Calculated properties

HSE gives the complex formed by nitrogen on the oxygen site and carbon on the oxygen site in ordered Hf0.5Zr0.5O2 (Pc) (polar orthorhombic phase, Hf and Zr in alternate (001) planes, charge 0, spin 1/2, on the O site with 2 Hf and 2 Zr at a mean 2.19 Å and the O site with 2 Hf and 2 Zr at a mean 2.19 Å, about C1 symmetry, nucleus: Hf with 6 O at 2.07 to 2.22 Å and 1 C at 2.38 Å, 2.38 Å from the atom with the most spin) a spin-up minus spin-down electron count in the atom's Voronoi cell of 0.058 electrons, a site-projected net spin of s character (PAW sphere) of 0.002 electrons, a site-projected net spin of p character (PAW sphere) of 0.003 electrons and an integrated d spin density inside the atomic PAW sphere of 0.045 electrons.